r2SCAN gives Zn2CdS2Se (P3m1) a formation energy of -0.6 eV per atom.
TM gives In6As2PSb3 (C2/m) (remark: doubtful: it includes the strain energy of another functional's geometry) a formation energy of 0.0 eV per atom.
MACE-MPA-0 (machine-learned potential) gives CaBi2TiO6 (R3) a formation energy of -2.3 eV per atom.
r2SCAN gives ilmenite TiFeO3 (R-3) a formation energy of -2.5 eV per atom. Experimentally, TiFeO3 (R-3) has a formation enthalpy of -2.5633 eV/atom (298 K).
r2SCAN+rVV10 predicts that TiVSi2C4 (Pm) has a formation energy of -0.1 eV per atom.
SevenNet-0 (machine-learned potential) gives CsLuScF7 (Amm2) a formation energy of -3.8 eV per atom.
LDA predicts that FeNi5 (P-62m) has a formation energy of 0.0 eV per atom.
PBEsol+SOC gives AgInSn (I4mm) (remark: doubtful: it includes the strain energy of another functional's geometry) a formation energy of 0.0 eV per atom.
MACE-MPA-0 (machine-learned potential) predicts that MgLa3Y2 (P4/mmm) has a formation energy of 0.0 eV per atom.
BEEF-vdW predicts that NbWSSe3 (P3m1) has a formation energy of -0.7 eV per atom.
PBEsol predicts that GeSi3O8 (Pmmm) has a formation energy of -2.5 eV per atom.
r2SCAN gives Ba2MgH6 (P-3m1) a formation energy of -0.6 eV per atom.